Simulation summary

initially bare β-Si3N4(10-10) surface after substitution of 3 Br for each of 4.5 N atoms per nm², 1.32 nm² cell by RPBE//r2SCAN+rVV10 (remark: a rebuilt layer, which a real surface needn't reach) => ΔE_vac vs. the unmodified surface (referenced to the potential deep in the slab) -0.06 eV
initially bare α-quartz SiO2(0001), closed by siloxane bridges, after adsorbing 7.0 HCl per nm², 1.44 nm² cell by RPBE//r2SCAN+rVV10 (remark: a rebuilt layer, which a real surface needn't reach) => ΔE_vac vs. the unmodified surface (referenced to the potential deep in the slab) -0.36 eV
initially clean Si(111)-(2×2) adatom–rest-atom surface after adsorption of 3.9 Cl atoms per nm², 1.53 nm² cell by RPBE//r2SCAN+rVV10 (remark: r2SCAN+rVV10 missed its lab check on level shifts) => ΔE_vac vs. the unmodified surface (referenced to the potential deep in the slab) 0.51 eV
H/Si0.5Ge0.5(100)-(2×1) (one H per dimer atom) + 6.5 O(ads) per nm², 1.23 nm² cell by RPBE//r2SCAN+rVV10 (remark: a rebuilt layer, which a real surface needn't reach; one random arrangement of the alloy; r2SCAN+rVV10 missed its lab check on level shifts) => ΔE_vac vs. the unmodified surface (referenced to the potential deep in the slab) 0.13 eV
fluorinated m-ZrO2(001) (7.5 bridging F nm⁻²) after exchange of 0.9 O nm⁻² for 2 F apiece, 1.07 nm² cell by HSE06//r2SCAN+rVV10 (remark: a rebuilt layer, which a real surface needn't reach) => ΔE_vac vs. the unmodified surface (referenced to the potential deep in the slab) 0.31 eV
surface obtained from bare rutile SnO2(110) by removing 4.7 O per nm² and incorporating 2 F for every O lost, 1.29 nm² cell by rev-vdW-DF2//r2SCAN+rVV10 (remark: sensitive to the slab's thickness) => ΔE_vac vs. the unmodified surface (referenced to the potential deep in the slab) 1.61 eV
initially unpassivated GaAs(110) with chlorine adsorbed to an areal density of 17.7 atoms/nm², 1.35 nm² cell by rev-vdW-DF2//r2SCAN+rVV10 (remark: a rebuilt layer, which a real surface needn't reach; r2SCAN+rVV10 missed its lab check on level shifts) => ΔE_vac vs. the unmodified surface (referenced to the potential deep in the slab) 1.66 eV
reconstruction of the F-bearing fluorinated (10-10) face of hexagonal wurtzite ZnO, after HF adsorption (6.0 molecules nm⁻²), 1.34 nm² cell by rev-vdW-DF2//r2SCAN+rVV10 (remark: a rebuilt layer, which a real surface needn't reach) => ΔE_vac vs. the unmodified surface (referenced to the potential deep in the slab) -0.55 eV
initially bare amorphous Al2O3 surface at an adsorbed HCl coverage of 5.4 nm⁻², 1.11 nm² cell by HSE06//r2SCAN+rVV10 (remark: a rebuilt layer, which a real surface needn't reach; one patch of a glass that a learned potential made) => ΔE_vac vs. the unmodified surface (referenced to the potential deep in the slab) 0.81 eV
Cl-exchanged Ge(110):H (one H per top Ge atom) with 8.8 H per nm² converted to Cl, 1.36 nm² cell by HSE06//r2SCAN+rVV10 (remark: r2SCAN+rVV10 missed its lab check on level shifts) => ΔE_vac vs. the unmodified surface (referenced to the potential deep in the slab) 1.93 eV